DFT results

Tl3Br2I [P-6m2, no. 187] (uniaxial strain ε = -0.5% along [0001]) was studied in HSE06@PBE, where its computed band gap E_g equals 2.15 eV. PbAl2TiO6 [I-42m] was studied in HSE03, where its computed band gap E_g equals 1.74 eV. V3Al2N [P4132] (+3% biaxial strain in the (001) plane, other dimensions held) was studied in GGA-PBEsol, where its computed band gap E_g equals 0.00 eV. Within GW (G₀W₀@PBE), cubic WO3 (biaxial ε_∥ = -2%, (001) plane) is found to have a computed band gap E_g of 0.90 eV. In the lab, unstrained WO3 (P21/c) shows a band gap of 2.7 eV.